Simulation summary

α-cristobalite SiO2(101) with 4.9 single silanols per nm², reaction O-H* + SiHCl3 → O-SiCl3* + H2 (first ligand exchange), 1.63 nm² cell | transition-state theory on HSE06-D3(BJ)//r2SCAN+rVV10 with a CCSD(T) cluster correction (remark: r2SCAN+rVV10 missed its lab check on barriers) | log10 of the rate constant (s⁻¹) for reaction from the adsorbed state at 300 °C: -2.1 | log10 of the rate constant (s⁻¹) for reaction from the adsorbed state at 400 °C: 0.0